Q: What does r2SCAN+rVV10 give for the (1 1 0) facet of sodium aurate in Cmcm?
A: The E_vac − E_VBM is 4.78 eV.

Task: estimate the r2SCANh result for Cd1 Cu2 S1 Si1 Te3 in Cm (remark: without LO-TO splitting).
Answer: highest optical phonon frequency at Γ 448 cm⁻¹

Task: estimate the r2SCAN result for delta-TaN in Fm-3m.
Answer: spin polarization of the current (negative for minority spin) 0.00 %, minimum plasma energy ħω_p over all directions 10.89 eV, highest Drude plasma frequency along any direction 10.89 eV, ρλ product 4.7 10⁻¹⁶ Ω m², ρλ along the best axis 4.7 10⁻¹⁶ Ω m² and ρλ figure of merit along the least favorable axis 4.7 10⁻¹⁶ Ω m²

Task: estimate the r2SCAN+U result for Li2 Ni1 O3 in C2/m.
Answer: compression modulus 134 GPa

Q: What does r2SCAN+rVV10 give for Ga4SnSb2S in I-42m?
A: The phononic thermal conductivity κ_ph parallel to the crystallographic a axis at 300 K from the BTE at the r2SCAN level is 9.90 W m⁻¹ K⁻¹, the component of the lattice thermal conductivity tensor along b at 300 K (DFT-r2SCAN, BTE) is 9.90 W m⁻¹ K⁻¹, the κ_L along c at 300 K (r2SCAN-BTE) is 7.88 W m⁻¹ K⁻¹, the mean free path above which phonons carry half of the heat at 300 K (Boltzmann transport, r²SCAN) is 147.1 nm, the isotropic average of the lattice thermal conductivity tensor at 300 K without isotopic disorder (phonon Boltzmann equation, r2SCAN meta-GGA) is 9.35 W m⁻¹ K⁻¹ and the 4ph share of heat-carrying phonon scattering at T = 300 K in vdW-corrected r2SCAN is 11 %.

Task: estimate the r2SCAN result for Ir1 O6 Sr4 in R-3c.
Answer: compression modulus 106 GPa

Task: estimate the r2SCAN result for the (210) surface of Li2MgSi in P-43m.
Answer: surface energy γ 0.89 J/m2

Task: estimate the HSE06 result for Rb3Se2S in P-62m.
Answer: theoretical direct band gap 2.19 eV

Task: estimate the r2SCAN result for Cr1 Hf4 N5 in R-3m.
Answer: plasma frequency anisotropy ω_p,mid/ω_p,max along the principal axes 1, solar absorptivity of a planar surface 24 %, daylight transmittance at a film thickness of 10 nm 58 %, Q_LSP (−ε′/ε″) at 633 nm 2.71, reflectance R at λ = 633 nm 86 % and polarised reflectance contrast ΔR at 633 nm 2 points

Q: What does HSE06 give for BiAlTeO6 in P312?
A: The volume per atom is 12.4 Å³/atom.

Task: estimate the r2SCAN+rVV10 result for the (1 0 3) facet of Ga2 In1 Pd7 in I4/mmm.
Answer: surface energy γ 1.67 J/m2

Task: estimate the r2SCAN result for B4 Mn1 V1 W2 in Pmm2.
Answer: hyperbolic window width ΔE 0.00 eV, chroma C* 4, L* 78.2, redness (a*) -1, b* component in CIE L*a*b* color space 4 and minimum ħω_p over polarizations 3.85 eV

Task: estimate the r2SCAN+rVV10 result for the (11-20) facet of Bi5 La3 Mg1 in P6_3/mcm.
Answer: surface energy γ 0.73 J/m2

Q: What does r2SCAN give for O1 Pr1 Sb1 Zn1 in P4/nmm?
A: The compression modulus is 68 GPa.

Q: What does Boltzmann equation in PET-MAD, on a structure that the potential relaxed and DFT didn't give for AgMg2AlTe4 in I-42m (temperature: 300)?
A: The coherence fraction κ_C/κ_L at 300 K (MLIP, BTE) is 1.99 %, the proportion of heat-carrying phonon scattering due to 4-phonon interactions at 300 K (Peierls-Boltzmann equation, machine-learning force field) is 21.5 %, the phonon mean free path at which the normalized cumulative κ_L reaches 0.5 (BTE with an MLFF, T = 300 K) is 111.9 nm, the BTE-calculated a-axis lattice thermal conductivity κ_L at T = 300 K using a machine learning potential (MLP) is 3.55 W m⁻¹ K⁻¹, the MLIP-BTE κ_l ∥ b at 300 K is 3.55 W m⁻¹ K⁻¹ and the κ_L,c(300 K) from MLIP + phonon BTE is 3.45 W m⁻¹ K⁻¹.

Task: estimate the r2SCAN+rVV10 result for the (100) surface of Cr2F5 in C2/c.
Answer: E_vac − E_VBM 5.03 eV

Q: What does r2SCAN+rVV10 give for the (100) surface of Na2SnS2 in Pnma?
A: The surface energy γ is 0.39 J/m2.

Task: estimate the r2SCAN+rVV10 result for AsTe3 in R-3m.
Answer: volume per atom 28.4 Å³/atom

Q: What does r2SCAN+U give for Mg2VO3 in P-3m1?
A: The compression modulus is 172 GPa.

Task: estimate the r2SCAN result for Mg3 Mn1 Te4 in I-42m.
Answer: net spin moment 0.00 μB per atom

Q: What does perturbation theory (r2SCAN) give for Ruddlesden–Popper Ba3Sn2O7?
A: The optical dielectric constant (AMSET input) is 4.1.

Q: What does r2SCAN give for Sr3Sc2Ge3O12 garnet?
A: The theoretical Kane parameter E_p for the transition across the lowest direct bandgap is 0.72 eV.

Q: What does DD-r2SCANH with spin-orbit coupling give for Al1 Ga3 P4 in I-42m?
A: The lowest direct band-to-band transition energy minus band gap in DD-r2SCANH is 0.04 eV.

Q: What does phonons at Γ and the response to a field (r2SCAN+rVV10) give for Ba1 Mg1 P2 Sr1 in Cmc2_1 (temperature: 900, bands: hse06, carriers: electrons, doping: 19)?
A: The relative permittivity ε_r (static, AMSET input) is 14.8 and the effective polar optical phonon energy ħω_po is 32 meV.